Task: estimate the HISS result for O vacancy in the vicinity of the a-Al2O3/a-ZrO2 interface (1.8 Å into the amorphous ZrO2 from interface 1, at a site bonded to 4 Zr) (remark: one site in one model; the glass itself may hold the carrier; the same calculation in HSE06 missed its lab check).
Answer: +1/0 CTL referenced to the VBM of amorphous ZrO2 5.28 eV